{"compound": "Fe₂ZnAl", "space_group": "P4/mmm", "system": "Ga substituting for Al, on 1 of 8 sublattice sites", "method": "r2SCAN", "average DOS within approximately ±0.4 eV of the Fermi level [states/eV per atom]": 0.547, "spin polarization near the Fermi level [%]": -41.15, "net μ_spin per cell [Bohr magnetons]": 36.56, "maximum site-projected spin moment [Bohr magnetons]": 2.463}
{"compound": "(110) B2 ScAg surface", "space_group": "Pm3̄m", "system": "14.4 Å thick film", "method": "PBEsol", "average DOS within approximately ±0.2 eV of the Fermi level [states/eV per atom]": 1.030}